Simulation summary

the learned potential PET-MAD, at its own relaxed structure and not DFT's gives Cs2GeI3Cl3 (R3m) a volume, as a learned potential alone relaxes it of 37.85 Å³ per atom, a formation energy, as a learned potential alone relaxes it of -1.277 eV per atom and an energy above rivals, as a learned potential alone relaxes it of 48 meV per atom. r2SCAN gives CaFeVO₅ (P-1, #2) a formation energy of -2.6 eV per atom. r²SCAN+U gives Ni₂GaO₄ (Fd-3m, #227) a formation energy of -1.5 eV per atom. r2SCAN gives NiCrO(AsO₄) (C2/c, #15) a volume of 11 Å³ per atom. r2SCAN predicts that InAl(BO₃)₂ (R-3, #148) has a net magnetic moment of 0.0 μB per atom. r²SCAN+rVV10 gives NaMn₂CrO₆ (P6₃/m, #176) a volume of 12 Å³ per atom. r²SCAN+U predicts that BeFe₂(SO₄)F₄ (Amm2, #38) has a net magnetic moment of 0.0 μB per atom. r2SCAN gives K3Er2Sb3 (Cmcm) a volume of 39 Å³ per atom. r²SCAN+U gives Sr₃Ni₄O₁₂ (P-6m2, #187) a density of 4.81 g/cm³ and a states at Fermi level of 0.48 per eV per atom. r2SCAN gives LaCrN₃ (C2/c, #15) a net magnetic moment of 0.0 μB per atom. GW (G₀W₀@r²SCAN) predicts that ordered Hg₀.₅Cd₀.₅Se (C2/c, #15) (start: r²SCAN) has a computed band gap of 1.9 eV. r2SCAN predicts that BaCaB₄O₈ (C2, #5) has a density of 3.31 g/cm³, an energy above competing phases of 41 meV/atom and a cohesive energy of 6.57 eV/atom. r2SCAN gives Sc₂NiPdP₂ (Pmn2₁, #31) a formation energy of -1.3 eV per atom. r²SCAN+rVV10 gives K₂PtTe₂ (Immm, #71) a density of 5.52 g/cm³, an energy above competing phases of -48 meV/atom and a cohesive energy of 3.53 eV/atom. r²SCAN+rVV10 gives K₃Pb₂Cl₈ (P-1, #2) a formation energy of -1.7 eV per atom. r2SCAN predicts that SrMgBiSb (Pnma, #62) has a net magnetic moment of 0.0 μB per atom. r2SCAN gives Mn₂SbTe (Pnma, #62) a formation energy of -0.3 eV per atom. r2SCAN gives Zr₃InB (Pm-3m, #221) a density of 6.56 g/cm³, an energy above competing phases of 35 meV/atom, a cohesive energy of 5.64 eV/atom and a states at Fermi level of 0.55 per eV per atom. r²SCAN+rVV10 predicts that Ba₂BiTe (C2/m, #12) has a density of 5.99 g/cm³, a cohesive energy of 3.94 eV/atom and a states at Fermi level of 0.039 per eV per atom. r²SCAN+U+rVV10 gives CsWCl4 (P4/mmm) a net magnetic moment of 0.0 μB per atom. r2SCAN predicts that LaMgZn₂ (Fm-3m, #225) has a net magnetic moment of 0.0 μB per atom. r²SCAN+U predicts that MnTeO3 (Pnma) has a computed band gap of 3.1 eV. r2SCAN predicts that V₂RhSb₃ (R-3c, #167) has a density of 7.68 g/cm³, an energy above competing phases of 122 meV/atom, a cohesive energy of 4.01 eV/atom and a states at Fermi level of 0.48 per eV per atom. r2SCAN predicts that WCr₂RuRh₆ (Amm2, #38) has a net magnetic moment of 0.0 μB per atom. HSE06 gives Li₂CdO₂ (Fdd2, #43) a computed band gap of 3.2 eV. r2SCAN predicts that KCuCoO₃ (C2/c, #15) has a volume of 14 Å³ per atom. r2SCAN predicts that CaSb₂ (P2₁/m, #11) has a volume of 29 Å³ per atom. HSE06 predicts that BaBeO₂ (I-42d, #122) has a formation energy of -2.5 eV per atom. r2SCAN predicts that MgMnAs (P4/nmm) has a largest atomic moment of 3.52 μB, a magnetisation of 0.00 T, a size of the spin polarisation at Fermi level of 0.0 % and a lead of parallel spins over the best other order of -10.2 meV per magnetic atom. r2SCAN gives LiCo6P4 (P-6m2) a largest atomic moment of 0.64 μB, a magnetisation of 0.00 T, a size of the spin polarisation at Fermi level of 0.0 % and a lead of parallel spins over the best other order of -9 meV per magnetic atom. r²SCAN+U+rVV10 gives KMnHCl₂ (P4/mmm, #123) a net magnetic moment of 0.0 μB per atom. PBE gives Cs₃AgI₄ (P-42₁c, #114) a computed least direct gap of 2.99 eV.